DFT results

With r2SCAN+U, we obtain for tetragonal Rb₂FeSbF₆ (space group #139) a number of electrons in occupied 4p states per Rb atom of 6.0, an occupied Rb 4p band center relative to the valence band maximum of -11.29 eV, a number of electrons in occupied 3d states per Fe atom of 6.1, an occupied Fe 3d band center relative to the valence band maximum of -3.28 eV, a number of electrons in occupied 5s states per Sb atom of 1.8 and an occupied Sb 5s band center relative to the valence band maximum of -7.49 eV.
With r²SCAN, we obtain for Ta2Nb (space group I4/mmm) a free-carrier plasma energy without interband screening of 8.30 eV, a minimum Drude plasma frequency over polarization directions of 7.71 eV, a lowest plasmon frequency of 13.78 eV, a plasmonic figure of merit −ε′/ε″ at 633 nm of 0.38, an opaque-surface solar absorptance α_sol of 32 % and a luminous transmittance of a 10 nm thick film of 37 %.